Calculated properties

Task: estimate the DD-PBE0 on r²SCAN geometries result for an extra Zn atom in amorphous Zn2SiO4 (Fermi level at mid-gap) (remark: not checked against measurements; a learned potential made the glass).
Answer: ground-state charge state 2 e

Q: What does r²SCAN+rVV10 give for the etch step *Ir + *OH + HBr(g) → *Ir-Br + H2O(g) (HBr turning OH into H2O; once the site has reacted with 1 HBr) on bare IrO2(110) (1.20 nm² cell) (remark: not checked against measurements; a better way to the gas may need less)?
A: The energy change on desorption of the gaseous product is 2.66 eV.

Task: estimate the LAK on r²SCAN geometries result for an O atom (bonded to 1 Ga and 2 Zn; 2.88 Å from the defect) at an O vacancy (charge 0; the missing O was bonded to 1 Ga and 3 Zn; nearest metals Ga at 1.6 Å, Zn at 1.7 Å, Zn at 1.9 Å, Zn at 2.4 Å and Zn at 3.4 Å) in amorphous 2:1:3 indium-gallium-zinc oxide (remark: such values missed their lab check; a learned potential made the glass).
Answer: ¹⁷O quadrupolar coupling constant C_Q 4.20 MHz

Q: What does LDA give for perovskite BaTiO3 with 4 Na for Ba and 4 Nb for Ti in 8 formula units (one quasi-random cell, stress-free, space group Cc, pseudocubic axes a ≤ b ≤ c) (remark: not checked against measurements)?
A: The a-axis lattice constant is 3.923 angstrom, the lattice constant b is 3.950 angstrom, the c lattice parameter is 3.950 angstrom, the volume per formula unit is 61.21 Å³, the mean interoctahedral B–X–B bond angle is 172.9 deg and the maximum deviation of the cell angles from 90° is 0.4 deg.

Task: estimate the HSE06 ΔSCF result for an O atom (bonded to 2 Si at 1.62 to 1.64 Å with an angle of 132°; 4.2 Å from the defect's centre; 0.9 Å into the amorphous SiO2 from the Si0.75Ge0.25/SiO2 interface at the channel's upper face) at a Si vacancy with added 2 H (charge 0; 2.5 Å into the Si0.75Ge0.25 from the Si0.75Ge0.25/SiO2 interface at the channel's upper face) in a stack of HfO2/SiO2 on Si0.75Ge0.25(001) strained to Si (remark: atoms' shifts narrowly missed their lab check; one small model of the interface; the alloy is an ordered stand-in).
Answer: O 1s binding energy shift with respect to the same atom without the defect 0.00 eV

Task: estimate the HSE06 result for a substitutional I impurity at the S site (I(S)) in wurtzite cadmium sulphide in P63mc (chemical potentials referenced to the elemental phases) (remark: not checked against measurements).
Answer: energy of defect formation with the Fermi level at the gap centre 0.29 eV, lowest-formation-energy charge state at midgap 1 e and charge-state +1 formation energy (EF at the VB maximum) -0.83 eV

Task: estimate the r²SCAN result for a Zn atom (bonded to 5 O; 3.86 Å from the defect) at interstitial H (charge -1; as a hydroxyl; nearest metals Zn at 2.4 Å, Zn at 2.5 Å, Zn at 2.5 Å, Zn at 2.8 Å and Zn at 3.1 Å) in amorphous gallium zinc oxide with an atomic Ga:Zn ratio of 1:5 (remark: not checked against measurements; a learned potential made the glass; it may ionize in a larger cell; metals trap two of the electrons, and in HSE06 such forms are almost never as stable as charge +1; without the cell's charged background, about 0.2 eV higher per unit of positive charge; with the core hole its sign may differ).
Answer: initial-state Zn 1s core-level shift (CLS) from the mean Zn binding energy in the defect-free film -0.23 eV and initial-state contribution to the Zn 1s binding energy shift, referenced to the same atom with no defect present 0.16 eV

Q: What does PBEsol on r²SCAN geometries give for rhenium impurity atoms dissolved in tantalum hemicarbide in P-3m1 (chemical potentials bounded by the elemental phases or spontaneous vacancy formation, competing compounds not considered) (remark: not checked against measurements)?
A: The activation energy for interstitial diffusion at equilibrium under Ta-rich conditions, referenced to the most stable site is 8.84 eV and the activation energy for interstitial diffusion at equilibrium under C-rich conditions, referenced to the most stable site is 9.84 eV.

Task: estimate the DD-r²SCAN result for an As substitutional neighboring a C interstitial (As(C)–C(i)) in carbon in Fd-3m (minimum-energy configuration at every charge state).
Answer: trace of the relaxation volume tensor for q = -1, EF at the VBM 21.1 Å³, relaxation volume (charge state -1, electron reservoir at the CBM) 20.2 Å³, lower bound over defect orientations of the formation energy change per unit tensile biaxial strain in the (001) plane, charge -1, Fermi level at VBM -1348 meV/%, upper bound over defect orientations of the formation energy change per unit tensile biaxial strain in the (001) plane, charge -1, Fermi level at VBM -606 meV/%, strain derivative of the defect formation energy for uniaxial stress along [110] (tensile strain positive), charge state -1, EF at the VBM, minimum over defect orientations -742 meV/% and max. dE_f/dε over orientations (uniaxial stress ∥ [110], tensile ε > 0, q = -1, EF = E_VBM) -255 meV/%

Task: estimate the DD-PBE0 on HSE06 geometries result for a substitutional Mo impurity at the Ga site (Mo(Ga)) in monoclinic gallium(III) oxide (charge +1, spin 1, on the Ga site with 6 O at a mean 2.00 Å, about C1 symmetry, nucleus: Ga with 4 O at 1.82 to 1.87 Å, 3.36 Å from the atom with the most spin).
Answer: e²qQ/h for ⁶⁹Ga 19.7 MHz and Voronoi atomic spin population ρ 0.006 electrons

Q: What does G0W0@ωB97X-D3(BJ)//ωB97X-D3(BJ) give for gaseous SiF(NCO) (name: fluoro(isocyanato)silicon) (remark: not checked against measurements)?
A: The IE of occupied level 9, numbered from the top with degenerate levels merged is 20.4 eV, the IE of occupied level 10, numbered from the top with degenerate levels merged is 29.4 eV, the IE of occupied level 11, numbered from the top with degenerate levels merged is 34.6 eV and the IE of occupied level 12, numbered from the top with degenerate levels merged is 37.3 eV.

Q: What does HSE06 on r²SCAN geometries give for a Ga atom (bonded to 5 O; 3.65 Å from the defect) at interstitial H (charge -1; as H on metal; nearest metals In at 1.8 Å, In at 2.1 Å, Ga at 2.7 Å, In at 3.2 Å and Ga at 3.4 Å) in amorphous indium gallium oxide with an atomic In:Ga ratio of 1:1 (remark: such values missed their lab check; a learned potential made the glass; usually not the lowest form at this charge; includes a lasting rearrangement of the glass)?
A: The ⁷¹Ga NMR quadrupolar coupling parameter C_Q is -11.4 MHz.

Task: estimate the rev-vdW-DF2 result for AlI3 on acac-precovered (2.2 nm⁻²) Al-terminated θ-CuAl2(001) (1.83 nm² cell, acac: acetylacetonate) (remark: this method missed its lab check on clean surfaces; the layer rearranges into a higher form than its reference, and a lower one may exist; the layer has a lower arrangement that the search missed).
Answer: binding energy to the surface (negative if bound) -1.34 eV

Task: estimate the r²SCAN+rVV10 result for a 2-atom In cluster on β-Si3N4(10-10) with 4.5 NH2 and 4.5 NH per nm² (unreacted with the surface) (remark: this method missed its lab check; may include a change of the surface itself).
Answer: energy difference between heaped or upright and flat-lying structures (former minus latter) 0.29 eV

Task: estimate the r²SCAN+rVV10 result for a surface Si atom (bonded to 3 Si, and to F of the adsorbate; 1.3 Å below the adsorbate-free surface's top heavy atom) beside reacted XeF2 (split into Xe (with no bond to the surface) and 2 × F (on Si)) on (111) face of silicon whose topmost atoms each carry a single chlorine atom (θ = 0.87 nm⁻²) (remark: other products may be lower).
Answer: Si-Si bond distance 2.37 angstrom and interatomic distance of the Si-F bond (substrate to adsorbate) 1.61 angstrom

Q: What does TASK on r²SCAN geometries give for Fd-3m diamond containing 1.4×10²¹ cm⁻³ of substitutional Bi (0.781% of all C sites) (periodic dopants in charge state q = 0, undoped lattice parameters from r2SCAN, w/o SOC) (remark: not checked against measurements; its carriers are neither clearly free nor bound)?
A: The valence-band shift ΔEv relative to the undoped crystal, aligned at the host cores is 0.187 eV, the remaining spectral weight at the top of the valence band is 81 %, the Bi character of the VBM is 6.8 %, the change in CBM energy due to doping, with the host atom cores as reference is -0.102 eV, the CBM spectral weight is 92 % and the Bi character at the bottom of the conduction band is 6.7 %.